Computed values

| formula | space group | system | method | remark | result |
|---|---|---|---|---|---|
| cubic CuAlF4 | P-43m | at 6 GPa | B3LYP | - | theoretical E_g 2.60 eV |
| orthorhombic Cr2Au5Si | Pbam | - | PET-OMat-S (machine-learned potential) | not the ground state | ΔE_f 0.09 eV per atom |